Computed values

With HSE, we obtain for Al<sub>2</sub>Ru<sub>3</sub>Ti (P-3m1) a mean density of states in a window of roughly ±0.4 eV centred on E<sub>F</sub> of 0.429 states/eV per atom.